Calculated properties

formula	symmetry	system	method	remark	result
InGaZnO4 (amorphous, low density, 5.53 g/cm³)	-	O atom (bonded to 2 Ga and 1 Zn; 1.80 Å from the defect) at interstitial H (charge -1; as a hydroxyl; nearest metals Zn at 2.5 Å, Zn at 2.5 Å, In at 2.6 Å, Ga at 2.7 Å and Ga at 2.9 Å)	r2SCAN meta-GGA	such values missed their lab check; a learned potential made the glass; metals trap two of the electrons, and in HSE06 such forms are almost never as stable as charge +1	C_Q(¹⁷O) 3.88 MHz; EFG asymmetry parameter η 0.67
fluorite CeO2	-	interstitial Mg, with the pure elements as reservoirs	HSE06 hybrid DFT	a lower state may be missing; not checked against measurements	E_form (E_F at midgap) -1.82 eV; thermodynamically stable charge state at E_F = E_VBM + E_g/2 2 e; defect formation energy at the valence band maximum (q = +2) -5.45 eV
amorphous In-Zn oxide (In:Zn = 1:1)	-	In atom (bonded to 5 O; 2.73 Å from the defect) at interstitial H (charge -1; as a hydroxyl; nearest metals In at 2.6 Å, In at 2.6 Å, Zn at 2.7 Å, In at 2.7 Å and Zn at 2.7 Å)	r2SCAN meta-GGA	not checked against measurements; a learned potential made the glass; the structure isn't a minimum in HSE06; it may ionize in a larger cell; metals trap two of the electrons, and in HSE06 such forms are almost never as stable as charge +1; includes a lasting rearrangement of the glass; without the cell's charged background, about 0.2 eV higher per unit of positive charge; with the core hole its sign may differ	initial-state In 1s core-level binding energy shift relative to the In average in the defect-free film -0.27 eV; initial-state ΔBE(In 1s) vs. the same atom without the defect -0.07 eV
aqueous cleavage of the Al-N bond of [Al(OH)3-NH2]⁻ (a cluster model of AlN in an alkali) by F⁻	-	3 further explicit waters, etchant at 1 mol/L, a path on which the metal first binds the new group	DLPNO-CCSD(T)/CBS//B3LYP-D4 plus ωB97M-V/SMD solvation	this method missed its lab check; continuum solvation is poor at so high a charge; includes the metal's uptake of water; the metal may hold too few waters	complexation free energy at 25 °C (reactant complex minus separated reactants) -4.8 kJ mol⁻¹; ΔG of TS1 for Al-F bond formation at 25 °C with respect to the separate reactants 40.1 kJ mol⁻¹; ΔG(separated reactants → intermediate) at 25 °C, with the bond still intact and a new ligand other than water on the metal -0.8 kJ mol⁻¹; ΔG of TS2 vs. separated reactants (Al–N cleavage, 25 °C) 7.7 kJ mol⁻¹; Gibbs free energy change from the separated reactants to the product complex at 25 °C -10.5 kJ mol⁻¹
isolated neutral Ge–Ta diatomic system	-	lowest electronic state found, relative to the separate atoms	scalar-relativistic r2SCAN	not checked against measurements	V(r = 0.35 Å) 8112.1 eV; V(r = 0.4 Å) 5484.0 eV; V(r = 0.45 Å) 3843.9 eV; V(r = 0.5 Å) 2763.1 eV; V(r = 0.6 Å) 1466.9 eV; V(r = 0.7 Å) 801.8 eV
Co substituting for Si at the asymmetric 61.9° grain boundary (1 -5 5)/(-7 -1 1) (Σ17) in fluorite CoSi2	-	lowest arrangement found, 3.96 antisite atoms per nm²	LAK + Landauer transport	the same calculation in r2SCAN missed its lab check on pure metals' clean boundaries; may depend on the cell's size; without spin, though a magnetic state lies lower; may not be converged	areal resistance 3.54 fΩ m²; mean electron reflection probability for incidence from the (1 -5 5) grain 73.9 %; mean electron reflection probability for incidence from the (-7 -1 1) grain 73.5 %; areal Landauer conductance 0.2080 ×10¹⁵ S/m²
diamond cubic Si	Fd-3m	Al on Si's site next to Zn on Si's site, charge 0, spin 1/2, about Cs symmetry, nucleus: Si with 4 Si at 2.35 to 2.36 Å, 2.35 Å from the atom with the most spin, mean of 2 alike	HSE06 hybrid DFT	the cell is far too small for this state; the isotropic part lacks core polarization	²⁹Si a_iso -0.16 MHz; anisotropic part b of the silicon-29 hyperfine interaction (where A∥ = a + 2b) -4.03 MHz
formation of the Al(NH2)2⁺/H⁻ ion pair in electron collisions with free AlH(NH2)2 molecules	-	-	PBE0-D3(BJ)//ωB97X-D3(BJ)	not checked against measurements	thermochemical reaction threshold ΔE(0 K) 9.64 eV
InP	-	Ni substitutional on In, with the pure elements as reservoirs	r2SCAN+rVV10 with HSE06 band edges	not checked against measurements	E_form (E_F at midgap) 1.66 eV; thermodynamically stable charge state at E_F = E_VBM + E_g/2 -1 e
wet-chemical oxidation of SiGeSn by aqueous peracetic acid as modeled at the Si-H bond of the Si(SiH3)(SnH3)(OH)-H cluster	-	3 further explicit waters, etchant at 1 mol/L, multistep oxidation	LC-ωPBE-D3(BJ)/SMD//B3LYP-D4	this method missed its lab check	complexation free energy at 25 °C (reactant complex minus separated reactants) 13.6 kJ mol⁻¹; free energy of TS1 with respect to the isolated reactants at 25 °C (Si–O formation with 2 H transfers) 63.8 kJ mol⁻¹; ΔG(separated reactants → intermediate adduct) at 25 °C 78.3 kJ mol⁻¹; ΔG‡ of TS2 for H transfer with O–H formation, Si–H cleavage and O–O cleavage at 25 °C, measured from the separated reactants 136.6 kJ mol⁻¹; Gibbs free energy change from the separated reactants to the product complex at 25 °C -423.2 kJ mol⁻¹
the reaction HCl* → Cl* + H* on Si-terminated tetragonal MoSi2(112) precovered with 9.7 F per nm²	-	1.24 nm² cell	optB88-vdW//rev-vdW-DF2	the same calculation in rev-vdW-DF2 missed its lab check on clean surfaces' barriers; the surface itself rearranges; may include a further rebuilding of the surface	energy barrier for the surface reaction from the adsorbed initial state 0.64 eV; ΔE_TS relative to the clean surface (gas-phase reference for both) 0.33 eV
HfF4(100) surface with one added formula unit of HfF4	-	added Hf atom (originally bonded to 6 F) carrying 3 acac (the surface has 3 F fewer), 1.52 nm² cell	r2SCAN+rVV10	a state may be metastable; crowded by its periodic images	Bader atomic charge of Hf 2.81 e; net Bader charge of all ligands -1.80 e; outward displacement of the Hf atom 0.75 angstrom; shortest Hf–surface bond length 2.06 angstrom; number of surface bonds retained by the Hf atom 2
bare C54 TiSi2(001) surface	-	reaction aniline → NHPh* + H* (by N-H scission, with further changes of bonds), 1.57 nm² cell	RPBE//r2SCAN+rVV10	not checked against measurements; other bonds change too; the slab has a lower form	reaction energy from the separated reactants to the adsorbed products -0.01 eV
m-HfO2	-	N–F complex (N_{O}–F_{O}), charge -1, spin 1/2, on the O site with 4 Hf at a mean 2.20 Å and the O site with 3 Hf at a mean 2.08 Å, about C1 symmetry, nucleus: Hf with 7 O at 2.07 to 2.24 Å, 3.19 Å from the atom with the most spin	DD-PBE0 on HSE06 geometries	-	site spin magnetisation (Voronoi-cell integration) 0.172 electrons
thermal ALD of Ir on Ir(111) from IrCl(CO)3, then HI, then H2	-	doses: 10 Pa for 2 s then 100 Pa for 10 s then 100 Pa for 10 s, with 5 s purges	a mean-field microkinetic model on rev-vdW-DF2 (worse than guessing on published processes)	this model missed its lab check; the model has no sink for the precursor's carbon, so any that stays limits growth; by-products leave only because the model's crowding weakens their binding; unlimited, CVD-like growth from an endless supply of gas	net Ir deposition per ALD cycle at 300 °C 46 atoms/nm²; net Ir deposition per ALD cycle at 400 °C 2200 atoms/nm²
the gas-phase dissociative ionization e⁻ + SiCp → Si⁺ + Cp + 2 e⁻	-	-	ωB97M-V//ωB97X-D3(BJ)	not checked against measurements	thermochemical reaction threshold ΔE(0 K) 10.97 eV